Simulation summary

| compound | case | theory | remark | ΔΦ (vacuum level shift, no band bending) [eV] |
|---|---|---|---|---|
| bare GaN(10-10) surface | ordered monolayer of the alcohol C4H10O (R-OH → RO* + H*, R = butyl, H* on a surface anion), Γ = 2.43 molecules nm⁻², 2/cell | rev-vdW-DF2 | this kind of calculation missed its lab check; such changes were mostly too negative | -0.51 |